crystal & space group & system & functional & remark & result \\
\hline
Ti2PbSiO8 & P3m1 & - & SevenNet-0 (machine-learned potential) & without LO-TO splitting & maximum zone-center phonon frequency (no LO-TO splitting) 1018 cm⁻¹ \\
η-Fe2C & - & no spin & DFT-PBE & - & density of states within about 0.2 eV of the Fermi energy 1.783 states/eV per atom \\